Ag7Cu3 [C2/m] was studied in MACE-MPA-0 (machine-learned potential), where its E_form equals 0.05 eV/atom.
Within PBEsol, Ac2SeH4 [R-3m, rhombohedral] is found to have an E_form of -1.01 eV/atom.
ordered In0.25Ga0.375Al0.375N [P3m1, trigonal] was studied in PET-OMat-S (machine-learned potential), where its E_form equals -0.65 eV/atom.
Within MACE-MPA-0 (machine-learned potential), Fe2CdSi [P4/mmm] is found to have an E_form of -0.01 eV/atom.
Within HSE06, Zr2CoRuSi2 [C2/m, monoclinic] is found to have an E_form of -0.86 eV/atom.
Within PET-OMat-S (machine-learned potential), Y2WCo2 [Immm, orthorhombic] is found to have an E_form of -0.08 eV/atom.
Within HSE06, Pb2ScTaO6 (lead scandium tantalum oxide) [Pmm2, orthorhombic] (remark: doubtful: it includes the strain energy of another functional's geometry) is found to have an E_form of -2.43 eV/atom.
Within r2SCAN, Ag3C [P6322, hexagonal] is found to have an E_form of 0.97 eV/atom.